| Compound | Case | Method | Remark | Result |
|---|---|---|---|---|
| a bilayer of H-WSTe (S-W-Te from the bottom) on H-WSTe (Te-W-S from the bottom) sliding from AbA BaB to AbA CbC stacking | sites lettered from the bottom, anions in capitals | rev-vdW-DF2 | not checked against measurements | lattice constant (fixed at the lone layer's) 3.346 Å |
| 6-layer stack of BN in Ab Ca Ab Ca Ab Bc stacking | sites lettered from the bottom, anions in capitals | rev-vdW-DF2 | not checked against measurements | lattice constant (fixed at the lone layer's) 2.509 Å; electrostatic potential step (vacuum above minus below) 141.1 mV; out-of-plane 2D polarization (positive upward) 1.249 pC/m |
| bilayer of GaSe-type Ga2SSe (S-Ga-Ga-Se from the bottom) on GaSe sliding from AbbA BaaB to AbbA CbbC stacking | sites lettered from the bottom, anions in capitals, strained to a common lattice | r2SCAN+rVV10 | not checked against measurements | lattice constant 3.706 Å; biaxial strain of the GaSe layer -1.19 %; biaxial strain of the GaSe-type Ga2SSe (S-Ga-Ga-Se from the bottom) layer 1.15 %; magnitude of the electrostatic potential step across a lone GaSe-type Ga2SSe layer on this lattice 0.219 V; change in the electrostatic potential step (vacuum above minus below) 6.5 mV; switchable 2D polarization (half the magnitude of the change in the vertical dipole per area) 0.029 pC/m |
| bilayer of MoSSe (Se-Mo-S from the bottom) over MoSSe (S-Mo-Se from the bottom) along the sliding path from AbA BcB to AbA CaC | at -4% biaxial strain, sites lettered from the bottom, anions in capitals | rev-vdW-DF2 | not checked against measurements | lattice constant (fixed at the lone layer's with this strain) 3.099 Å; change in the electrostatic potential step (vacuum above minus below) 45.7 mV; switchable 2D polarization (half the magnitude of the change in the vertical dipole per area) 0.203 pC/m; 2D elastic constant C11 of one layer 171.0 N/m; 2D elastic constant C12 of one layer 35.3 N/m |
| a bilayer of WSiGeN4 (N-Ge-N-W-N-Si-N from the bottom) on MoSi2N4 sliding from AbBcBbA BaAcAaB to AbBcBbA CbBaBbC stacking | sites lettered from the bottom, anions in capitals, strained to a common lattice | r2SCAN+rVV10 | not checked against measurements | lattice constant 2.917 Å; biaxial strain of the MoSi2N4 layer 0.9 %; biaxial strain of the WSiGeN4 (N-Ge-N-W-N-Si-N from the bottom) layer -0.94 %; magnitude of the electrostatic potential step across a lone WSiGeN4 layer on this lattice 0.557 V; change in the electrostatic potential step (vacuum above minus below) -82.1 mV; switchable 2D polarization (half the magnitude of the change in the vertical dipole per area) 0.364 pC/m |
| bilayer of BiTeI (I-Bi-Te from the bottom) on BiTeI (Te-Bi-I from the bottom) sliding from AbC AbC to AbC BcA stacking | sites lettered from the bottom, anions in capitals | optB86b-vdW | not checked against measurements | lattice constant (fixed at the lone layer's) 4.341 Å |
| antiparallel bilayer of CdCl$_2$ on GaSe sliding from AbbA BaC to AbbA CbA stacking | sites lettered from the bottom, anions in capitals, strained to a common lattice | r2SCAN+rVV10 | not checked against measurements | lattice constant 3.769 Å; biaxial strain of the GaSe layer 0.48 %; biaxial strain of the CdCl2 layer -1.14 %; change in the electrostatic potential step (vacuum above minus below) 23.1 mV; switchable 2D polarization (half the magnitude of the change in the vertical dipole per area) 0.102 pC/m; interlayer binding energy (in AbbA BaC stacking) 13.11 meV/Å² |
| PtSSe over SnS$_2$ (Se, Pt and S planes from the bottom up) under AbC AbC-to-AbC BcA sliding | sites lettered from the bottom, anions in capitals, strained to a common lattice | r2SCAN+rVV10 | not checked against measurements | lattice constant 3.630 Å; biaxial strain of the SnS2 layer -0.69 %; biaxial strain of the PtSSe (Se-Pt-S from the bottom) layer 0.65 %; magnitude of the electrostatic potential step across a lone PtSSe layer on this lattice 0.736 V; change in the electrostatic potential step (vacuum above minus below) 82.0 mV; switchable 2D polarization (half the magnitude of the change in the vertical dipole per area) 0.363 pC/m |
| a bilayer of PtSSe (Se-Pt-S from the bottom) on PtSSe (S-Pt-Se from the bottom) sliding from AbC AbC to AbC BcA stacking | sites lettered from the bottom, anions in capitals | optB86b-vdW | not checked against measurements | lattice constant (fixed at the lone layer's) 3.625 Å |
| ZrSSe over SnS$_2$ (Se, Zr and S planes from the bottom up) under AbC AbC-to-AbC BcA sliding | sites lettered from the bottom, anions in capitals, strained to a common lattice | DFT-LDA | not checked against measurements | lattice constant 3.638 Å; change in the electrostatic potential step (vacuum above minus below) 56.3 mV; switchable 2D polarization (half the magnitude of the change in the vertical dipole per area) 0.249 pC/m; sliding barrier (out of AbC AbC stacking) 36.46 meV per unit cell; sliding barrier per area (out of AbC AbC stacking) 3.182 meV/Å²; sliding barrier (out of AbC BcA stacking) 7.13 meV per unit cell |
| parallel bilayer of CdI2-type ZnCl2 sliding from AbC AbC to AbC BcA stacking | sites lettered from the bottom, anions in capitals | r2SCAN+rVV10 | - | lattice constant (fixed at the lone layer's) 3.526 Å |
| a bilayer of ZrSSe (Se-Zr-S from the bottom) on ZrSe2 sliding from AbC AbC to AbC BcA stacking | sites lettered from the bottom, anions in capitals, strained to a common lattice | optB86b-vdW | not checked against measurements | lattice constant 3.735 Å; change in the electrostatic potential step (vacuum above minus below) -1.8 mV; switchable 2D polarization (half the magnitude of the change in the vertical dipole per area) 0.008 pC/m |
| bilayer of WSSe (S-W-Se from the bottom) over WSSe (Se-W-S from the bottom) along the sliding path from AbA BcB to AbA CaC | at -4% biaxial strain, sites lettered from the bottom, anions in capitals | r2SCAN+rVV10 | not checked against measurements | lattice constant (fixed at the lone layer's with this strain) 3.107 Å; magnitude of the electrostatic potential step across a lone WSSe layer on this lattice 0.756 V; change in the electrostatic potential step (vacuum above minus below) 104.6 mV; switchable 2D polarization (half the magnitude of the change in the vertical dipole per area) 0.463 pC/m; interlayer binding energy 22.80 meV/Å²; sliding barrier 12.90 meV per unit cell |
| CuInP$_2$S$_6$-type monolayer of AgGaP$_2$Se$_6$ | relaxed from a polar start | DFT-LDA | not checked against measurements; it has no polar well | lattice constant 6.262 Å; thickness between its outer atomic planes 3.39 Å; electrostatic potential step (vacuum above minus below) 0.001 V |
| bilayer CaI$_2$ in antiparallel alignment as it slides from the AbC AcB to the AbC BaC configuration | sites lettered from the bottom, anions in capitals | r2SCAN+rVV10 | - | lattice constant (fixed at the lone layer's) 4.478 Å |
| bilayer of GaSe-type In2SSe (S-In-In-Se from the bottom) on GaSe-type In2SSe (Se-In-In-S from the bottom) sliding from AbbA BaaB to AbbA CbbC stacking | sites lettered from the bottom, anions in capitals | r2SCAN+rVV10 | not checked against measurements | lattice constant (fixed at the lone layer's) 3.930 Å; magnitude of the electrostatic potential step across a lone GaSe-type In2SSe layer on this lattice 0.173 V; interlayer binding energy (in AbbA BaaB stacking) 15.31 meV/Å²; sliding barrier (out of AbbA BaaB stacking) 24.75 meV per unit cell; sliding barrier per area (out of AbbA BaaB stacking) 1.851 meV/Å²; sliding barrier (out of AbbA CbbC stacking) 19.04 meV per unit cell |